[DFT (PBE)] CuPt-ordered AlGaAs2 (space group R3m), Ga_As^{0} defect (next to 1 Al and 3 Ga), 64-atom simulation cell (remark: doubtful: the moment doesn't fit the electron count, so bands are partly filled on this k-mesh): net spin moment of the cell = 1.251 μB, largest spin moment on one atom = 0.106 μB
[r2SCAN meta-GGA] yttrium orthoaluminate (YAlO3) (space group R32), H_i^{0} defect, 40-atom simulation cell: net spin moment of the cell = 1 μB, largest spin moment on one atom = 0.287 μB
[DFT-LDA] KCrS2 (space group R-3m), Sr substituting for K, 25% Sr (remark: doubtful: the moment doesn't fit the electron count, so bands are partly filled on this k-mesh): net spin moment of the cell = 12.08 μB, largest spin moment on one atom = 3.179 μB
[DFT-LDA] ScGe2SbTe5 (space group P3m1), Al_Ge defect (site 1 of 2), 1 of 8 replaced (remark: doubtful): net spin moment of the cell = 0.486 μB, largest spin moment on one atom = 0.121 μB
[DFT (PBE)] Cd2InGa3O8 (space group R-3m), neutral Cd-on-Ga antisite, 28-atom cell (remark: doubtful): net spin moment of the cell = 0.124 μB, largest spin moment on one atom = 0.022 μB
[DFT (PBEsol)] magnesium chromite (MgCr2O4) (space group I41/amd), V_O^{0} defect, 28-atom simulation cell: net spin moment of the cell = 0.000 μB, largest spin moment on one atom = 2.785 μB
[DFT (PBEsol)] titanium dioxide (TiO2) (space group I41/amd), Al_Ti defect, doped at 1 in 8, biaxially strained by +2.4% in the (001) plane: net spin moment of the cell = 0.997 μB, largest spin moment on one atom = 0.109 μB
[SCAN] V2Cl3Br3, S_Cl defect in a sheet, x_S = 16.7%: net spin moment of the cell = 7 μB, largest spin moment on one atom = 1.889 μB
[DFT (PBE)] Sn4S7Se (space group R3m), As substituting for S (site 2 of 3), 14.3% As (remark: doubtful): net spin moment of the cell = 0.000 μB, largest spin moment on one atom = 0.000 μB
[HSE06 hybrid DFT] AlInSeTe (space group P3m1), Sb_Se defect (next to 3 Al), x_Sb = 12.5% (remark: doubtful): net spin moment of the cell = 0.500 μB, largest spin moment on one atom = 0.094 μB
[WC] diamond cubic silicon (space group Fd-3m), V_Si^{0} defect, 54-atom simulation cell (remark: doubtful): net spin moment of the cell = 0.238 μB, largest spin moment on one atom = 0.035 μB
[vdW-DF-cx] ZnMgO2 (space group R-3m), V_Mg^{0} defect, 28-atom simulation cell (remark: doubtful: the moment doesn't fit the electron count, so bands are partly filled on this k-mesh): net spin moment of the cell = 1.836 μB, largest spin moment on one atom = 0.160 μB
[DFT (PBEsol)] rutile tin dioxide, V_Sn^{0} defect, 24-atom simulation cell (remark: doubtful: the moment doesn't fit the electron count, so bands are partly filled on this k-mesh): net spin moment of the cell = 2.679 μB, largest spin moment on one atom = 0.385 μB
[DFT-LDA] lanthanum chromite (LaCrO3) (space group R-3c), Ga_Cr defect, 1 of 8 replaced: net spin moment of the cell = 3 μB, largest spin moment on one atom = 2.748 μB
[r2SCAN meta-GGA] zinc metasilicate (ZnSiO3) (space group Imm2), P_O defect (site 3 of 4), 1 of 30 replaced: net spin moment of the cell = 1 μB, largest spin moment on one atom = 0.292 μB
[AM05] GaInN2 (space group Cm), Cd_Ga defect (site 1 of 3), x_Cd = 16.7% (remark: doubtful): net spin moment of the cell = 0.000 μB, largest spin moment on one atom = 0.000 μB